## low-density non-crystalline InGaZnO4 (mass density 5.53 g/cm³), O atom (of those within 4 Å) whose 1s level changes most at an O vacancy (charge +2)
LAK with a full core hole on r²SCAN geometries results
remark: such values missed their lab check; a learned potential made the glass; some sites include a lasting rearrangement of the glass
mean change in the oxygen K-edge X-ray absorption onset energy of the same atom on introducing the defect (33 sites): -0.22 eV
lowest value over 33 sites of the oxygen K-edge X-ray absorption onset shift, referenced to the same atom without the defect: -1.31 eV
shift of the O K-edge absorption threshold with respect to the same atom in the absence of the defect, maximum across 33 sites: 0.67 eV
1σ(ΔE_onset) for O K-edge absorption over 33 sites: 0.52 eV
O K-edge XAS onset shift vs. the same atom without the defect (mean of the 3 sites with 1 Ga and 3 Zn nearest neighbors): 0.05 eV
O K-edge XAS onset shift vs. the same atom without the defect (mean of the 5 sites with 2 In and 1 Ga nearest neighbors): -0.31 eV